DFT results

Task: estimate the r2SCAN+rVV10 result for Tl6SnBr8 (space group R-3, #148).
Answer: mean Bader basin volume V_Bader of Tl 31.5 Å³, mean Bader basin volume V_Bader of Sn 22.3 Å³ and mean Bader basin volume V_Bader of Br 36.9 Å³

Q: What does r²SCAN give for NdTa3O9 (space group P2_1/m, #11)?
A: The mean Bader basin volume V_Bader of Nd is 16.1 Å³, the mean Bader basin volume V_Bader of Ta is 9.1 Å³ and the mean Bader basin volume V_Bader of O is 13.8 Å³.

Q: What does r²SCAN give for ZrFe3Co3Ga6 (space group P-1)?
A: The mean Bader basin volume V_Bader of Zr is 14.4 Å³, the mean Bader basin volume V_Bader of Fe is 12.1 Å³, the mean Bader basin volume V_Bader of Co is 12.7 Å³ and the mean Bader basin volume V_Bader of Ga is 14.7 Å³.

Q: What does r²SCAN give for CoNi15 (space group P4/mmm, #123)?
A: The mean Bader basin volume V_Bader of Co is 10.3 Å³ and the mean Bader basin volume V_Bader of Ni is 10.6 Å³.

Task: estimate the r²SCAN result for HfZr4 (space group Imma).
Answer: mean Bader basin volume V_Bader of Hf 24.6 Å³ and mean Bader basin volume V_Bader of Zr 22.6 Å³

Task: estimate the r²SCAN result for Rb3KMo2O8 (space group P-3m1, #164).
Answer: mean Bader basin volume V_Bader of Rb 27.3 Å³, mean Bader basin volume V_Bader of K 18.5 Å³, mean Bader basin volume V_Bader of Mo 11.2 Å³ and mean Bader basin volume V_Bader of O 19.7 Å³

Task: estimate the r²SCAN result for NiPd7Pt4 (space group P-3m1, #164).
Answer: mean Bader basin volume V_Bader of Ni 11.2 Å³, mean Bader basin volume V_Bader of Pd 14.5 Å³ and mean Bader basin volume V_Bader of Pt 16.1 Å³

Task: estimate the r²SCAN result for EuPd(IO3)4 (space group P1, #1).
Answer: mean Bader basin volume V_Bader of Eu 17.7 Å³, mean Bader basin volume V_Bader of Pd 18.9 Å³, mean Bader basin volume V_Bader of I 16.7 Å³ and mean Bader basin volume V_Bader of O 15.3 Å³